- amorphous In-Ga-Zn oxide (In:Ga:Zn = 2:1:1), H atom (neighbours Zn at 1.90 Å (which has 4 O), In at 2.02 Å (5 O), In at 2.19 Å (4 O); nearest O at 2.73 and 2.82 Å) at an O vacancy holding two H (charge 0; as two H on metals; the missing O was bonded to 2 In and 2 Zn; nearest metals Zn at 2.0 Å, In at 2.1 Å, In at 2.2 Å, Zn at 2.5 Å and Zn at 3.4 Å): LAK on r2SCAN geometries (remark: such values missed their lab check, which had only other elements; a learned potential made the glass) NQCC C_Q for ²H -0.027 MHz, asymmetry parameter η of the electric field gradient tensor 0.20
- InGaZnO4 quenched into the amorphous state at 3 K ps⁻¹, H atom (neighbours Zn at 1.75 Å (which has 3 O), In at 1.92 Å (5 O); nearest O at 2.75 and 2.77 Å) at an O vacancy holding one H (charge +1; as H on metal; the missing O was bonded to 3 In and 1 Zn; nearest metals Zn at 2.0 Å, In at 2.0 Å, In at 2.7 Å, In at 3.1 Å and Ga at 3.3 Å): LAK on r2SCAN geometries (remark: such values missed their lab check, which had only other elements; a learned potential made the glass) NQCC C_Q for ²H 0.060 MHz, asymmetry parameter η of the electric field gradient tensor 0.07
- amorphous In-Zn oxide (In:Zn = 1:1), H atom (neighbours Zn at 1.69 Å (which has 3 O), Zn at 1.84 Å (4 O), In at 2.20 Å (5 O); nearest O at 2.67 and 2.69 Å) at interstitial H (charge -1; as H on metal; nearest metals Zn at 1.7 Å, Zn at 1.8 Å, In at 2.2 Å, Zn at 3.3 Å and Zn at 3.3 Å): HSE06 on r2SCAN geometries (remark: such values missed their lab check, which had only other elements; a learned potential made the glass; usually not the lowest form at this charge; includes a lasting rearrangement of the glass) NQCC C_Q for ²H 0.050 MHz, asymmetry parameter η of the electric field gradient tensor 0.57
- a-InGaO (In:Ga = 1:2), H atom (neighbours In at 1.77 Å (which has 4 O), Ga at 1.94 Å (4 O); nearest O at 2.34 and 2.50 Å) at interstitial H (charge -1; as H on metal; nearest metals In at 1.8 Å, Ga at 1.9 Å, Ga at 3.2 Å, In at 3.3 Å and Ga at 3.7 Å): LAK on r2SCAN geometries (remark: such values missed their lab check, which had only other elements; a learned potential made the glass; usually not the lowest form at this charge) NQCC C_Q for ²H 0.079 MHz, asymmetry parameter η of the electric field gradient tensor 0.07
- amorphous In-Ga-Zn oxide (In:Ga:Zn = 4:2:3), H atom (of a hydroxyl; nearest O at 0.970 and 2.37 Å; its O has Zn at 2.02 Å (which has 4 O), In at 2.21 Å (6 O), Zn at 2.26 Å (5 O)) at interstitial H (charge +1; as a hydroxyl; nearest metals Zn at 2.5 Å, Zn at 2.7 Å, Zn at 2.8 Å, In at 2.9 Å and Ga at 3.6 Å): HSE06 on r2SCAN geometries (remark: such values missed their lab check, which had only other elements; a learned potential made the glass) NQCC C_Q for ²H 0.289 MHz, asymmetry parameter η of the electric field gradient tensor 0.01
- amorphous In-Ga-Zn-O (In:Ga:Zn = 2:2:1), H atom (of a hydroxyl; nearest O at 0.988 and 1.80 Å; its O has Zn at 2.08 Å (which has 4 O), Zn at 2.08 Å (5 O), In at 2.18 Å (5 O)) at interstitial H (charge +1; as a hydroxyl; nearest metals Zn at 2.5 Å, Zn at 2.6 Å, Ga at 2.7 Å, In at 2.7 Å and In at 2.9 Å): LAK on r2SCAN geometries (remark: such values missed their lab check, which had only other elements; a learned potential made the glass) NQCC C_Q for ²H 0.225 MHz, asymmetry parameter η of the electric field gradient tensor 0.04
- amorphous In-Ga-Zn-O (In:Ga:Zn = 1:1:2), H atom (neighbours Zn at 1.68 Å (which has 3 O), Zn at 1.77 Å (3 O), In at 2.25 Å (4 O); nearest O at 2.73 and 2.90 Å) at an O vacancy holding one H (charge +1; as H on metal; the missing O was bonded to 1 In, 1 Ga and 2 Zn; nearest metals Zn at 2.0 Å, Zn at 2.0 Å, In at 2.2 Å, Ga at 2.5 Å and Zn at 3.4 Å): r²SCAN (remark: such values missed their lab check, which had only other elements; a learned potential made the glass) NQCC C_Q for ²H -0.040 MHz, asymmetry parameter η of the electric field gradient tensor 0.57
- a-InZnO (In:Zn = 1:3), H atom (neighbours Zn at 1.61 Å (which has 3 O), Zn at 1.65 Å (3 O); nearest O at 2.27 and 2.34 Å) at interstitial H (charge -1; as H on metal; nearest metals Zn at 1.6 Å, Zn at 1.7 Å, In at 2.7 Å, Zn at 2.7 Å and In at 2.8 Å): HSE06 on r2SCAN geometries (remark: such values missed their lab check, which had only other elements; a learned potential made the glass; usually not the lowest form at this charge) NQCC C_Q for ²H 0.058 MHz, asymmetry parameter η of the electric field gradient tensor 0.78
- glassy In2O3, H atom (of a hydroxyl; nearest O at 0.989 and 1.69 Å; its O has In at 2.20 Å (which has 6 O), In at 2.21 Å (5 O), In at 2.36 Å (5 O)) at interstitial H (charge -1; as a hydroxyl; nearest metals In at 2.2 Å, In at 2.4 Å, In at 2.5 Å, In at 3.0 Å and In at 3.4 Å): HSE06 on r2SCAN geometries (remark: such values missed their lab check, which had only other elements; a learned potential made the glass; it may ionize in a larger cell; metals trap two of the electrons, and in HSE06 such forms are almost never as stable as charge +1) NQCC C_Q for ²H 0.225 MHz, asymmetry parameter η of the electric field gradient tensor 0.06
- amorphous In-Ga-Zn-O (In:Ga:Zn = 1:3:2), H atom (of a hydroxyl; nearest O at 0.971 and 2.23 Å; its O has Zn at 2.04 Å (which has 4 O), In at 2.13 Å (5 O), Zn at 2.36 Å (5 O)) at interstitial H (charge +1; as a hydroxyl; nearest metals Zn at 2.4 Å, Zn at 2.5 Å, In at 2.6 Å, Zn at 2.7 Å and Zn at 3.0 Å): r²SCAN (remark: such values missed their lab check, which had only other elements; a learned potential made the glass) NQCC C_Q for ²H 0.283 MHz, asymmetry parameter η of the electric field gradient tensor 0.04
- a-InGaO (In:Ga = 2:1), H atom (of a hydroxyl; nearest O at 0.995 and 1.63 Å; its O has In at 2.08 Å (which has 6 O), In at 2.18 Å (5 O)) at interstitial H (charge -1; as a hydroxyl; nearest metals In at 2.5 Å, Ga at 2.5 Å, In at 2.6 Å, In at 2.6 Å and In at 2.9 Å): r²SCAN (remark: such values missed their lab check, which had only other elements; a learned potential made the glass; it may ionize in a larger cell; metals trap two of the electrons, and in HSE06 such forms are almost never as stable as charge +1; includes a lasting rearrangement of the glass) NQCC C_Q for ²H 0.195 MHz, asymmetry parameter η of the electric field gradient tensor 0.10
- amorphous In-Ga-Zn-O (In:Ga:Zn = 3:1:2), H atom (neighbours Zn at 1.91 Å (which has 3 O), In at 1.94 Å (5 O); nearest O at 2.63 and 2.66 Å) at an O vacancy holding one H (charge +1; as H on metal; the missing O was bonded to 3 In and 1 Zn; nearest metals Zn at 2.0 Å, In at 2.2 Å, In at 2.5 Å, In at 2.5 Å and In at 3.6 Å): r²SCAN (remark: such values missed their lab check, which had only other elements; a learned potential made the glass) NQCC C_Q for ²H 0.040 MHz, asymmetry parameter η of the electric field gradient tensor 0.12
- amorphous In-Ga-Zn oxide (In:Ga:Zn = 1:1:4), H atom (neighbours Zn at 1.65 Å (which has 3 O), Zn at 1.77 Å (4 O); nearest O at 2.55 and 2.66 Å) at an O vacancy holding one H (charge -1; as H on metal; the missing O was bonded to 4 Zn; nearest metals Zn at 1.9 Å, Zn at 2.1 Å, Zn at 2.1 Å, Zn at 2.8 Å and Zn at 3.0 Å): LAK on r2SCAN geometries (remark: such values missed their lab check, which had only other elements; a learned potential made the glass; it may ionize in a larger cell; metals trap two of the electrons, and in HSE06 such forms are almost never as stable as charge +1) NQCC C_Q for ²H 0.053 MHz, asymmetry parameter η of the electric field gradient tensor 0.63
- amorphous In-Ga-Zn-O (In:Ga:Zn = 1:2:1), H atom (of a hydroxyl; nearest O at 0.984 and 1.70 Å; its O has Ga at 2.05 Å (which has 5 O), Ga at 2.20 Å (4 O), In at 2.40 Å (7 O)) at interstitial H (charge -1; as a hydroxyl; nearest metals Ga at 2.5 Å, Ga at 2.6 Å, Ga at 2.6 Å, Ga at 2.6 Å and In at 2.6 Å): r²SCAN (remark: such values missed their lab check, which had only other elements; a learned potential made the glass; metals trap two of the electrons, and in HSE06 such forms are almost never as stable as charge +1) NQCC C_Q for ²H 0.225 MHz, asymmetry parameter η of the electric field gradient tensor 0.04